DFT results

formula, case, functional, remark, result
Rh(hfac)(CO)2 adsorbed on Rh(111), hfac: hexafluoroacetylacetonate, RPBE//rev-vdW-DF2, the same calculation in rev-vdW-DF2 missed its lab check, "surface binding energy of the adsorbate, Eb (negative if bound) -0.41 eV; ΔE_form, energy zero set by solid Rh and CH₄, H₂O, HF and H₂ gases 15.13 eV"
H₂S on the hydroxylated (001) facet of monoclinic-phase HfO₂ bearing 7.6 bridging OH nm⁻², "molecular adsorption, coverage 0.95 nm⁻²", RPA+rSE@PBEsol//r2SCAN+rVV10, not checked against measurements, "adsorption energy, negative when adsorption is favourable -0.67 eV"